cubic BaIrP (space group P2_13) by PBEsol with spin–orbit coupling → superconducting Tc for a Coulomb pseudopotential of 0.10 0.39 K, superconducting Tc for a Coulomb pseudopotential of 0.16 0.00 K
cubic Re3As7 (space group Im-3m) by r2SCAN → superconducting Tc for a Coulomb pseudopotential of 0.10 19 K, superconducting Tc for a Coulomb pseudopotential of 0.16 14 K
orthorhombic Sc2SbSe (space group Pmmn) by r2SCAN → superconducting Tc for a Coulomb pseudopotential of 0.10 0.00 K, superconducting Tc for a Coulomb pseudopotential of 0.16 0.00 K
tetragonal SrIrGe3 (space group I4mm) by PBEsol with spin–orbit coupling → superconducting Tc for a Coulomb pseudopotential of 0.10 0.56 K, superconducting Tc for a Coulomb pseudopotential of 0.16 0.00 K
tetragonal BaAl2Ge2 (space group I4/mmm) by r2SCAN → superconducting Tc for a Coulomb pseudopotential of 0.10 0.22 K, superconducting Tc for a Coulomb pseudopotential of 0.16 0.00 K
YB4 (space group P4/mbm) by r2SCAN → superconducting Tc for a Coulomb pseudopotential of 0.10 0.00 K, superconducting Tc for a Coulomb pseudopotential of 0.16 0.00 K
LaOsGe3 (space group I4mm) by r2SCAN → superconducting Tc for a Coulomb pseudopotential of 0.10 0.55 K, superconducting Tc for a Coulomb pseudopotential of 0.16 0.00 K
hexagonal Sc2Ru12P7 (space group P-6) by r2SCAN → superconducting Tc for a Coulomb pseudopotential of 0.10 2.0 K, superconducting Tc for a Coulomb pseudopotential of 0.16 0.45 K
beta-Ta2N by r2SCAN → superconducting Tc for a Coulomb pseudopotential of 0.10 0.76 K, superconducting Tc for a Coulomb pseudopotential of 0.16 0.12 K
NiPt3Si4 (space group P21/m) by r2SCAN → superconducting Tc for a Coulomb pseudopotential of 0.10 0.35 K, superconducting Tc for a Coulomb pseudopotential of 0.16 0.00 K
B19 MoIr by r2SCAN → superconducting Tc for a Coulomb pseudopotential of 0.10 3.5 K, superconducting Tc for a Coulomb pseudopotential of 0.16 1.2 K
monoclinic La2Ru2Ga2C (space group C2/m) by r2SCAN → superconducting Tc for a Coulomb pseudopotential of 0.10 1.0 K, superconducting Tc for a Coulomb pseudopotential of 0.16 0.25 K